Formula  Symmetry  Case  Functional  Remark  Result
α-AlF3(01-12) with one added AlF3 unit  -  reaction Al* + 3 F* + C2H6(g) → AlF2(C2H5)(g) + HF(g) at the added Al atom (originally bonded to 5 F), 1.92 nm² cell  r²SCAN+rVV10  this method missed its lab check on which materials etch  overall reaction energy, normalized per atom removed 5.38 eV
the gas-phase dissociative ionization e⁻ + SeOBr → SeBr + O⁺ + 2 e⁻  -  -  ωB97M-V//ωB97X-D3(BJ)  not checked against measurements  0 K thermochemical limit for the reaction 17.53 eV
HfZrO4  No. 7  Si substituting for Hf, polar orthorhombic phase, Hf and Zr in alternate (001) planes, charge +1, spin 1/2, about C1 symmetry, nucleus: Zr with 7 O at 2.10 to 2.22 Å, 2.14 Å from the atom with the most spin  DFT-HSE06  the isotropic part is numerically unsure by about 3 MHz; the isotropic part lacks core polarization  ⁹¹Zr isotropic hyperfine coupling constant 8.90 MHz
MgO  Fm-3m  Nb on Mg's site, neutral, 3 unpaired electrons, 1e20 defects/cm³, 300 K, relaxation-time approximation  PBEsol (partly with r²SCAN force constants) + T-matrix and Boltzmann transport  the same calculation in r2SCAN missed its lab check; leaves out scattering by the defect's spin or reorientation  cut-off frequency below which phonon modes account for 50% of the lattice heat conduction 6.2 THz; phonon MFP at 50% thermal conductivity accumulation 23 nm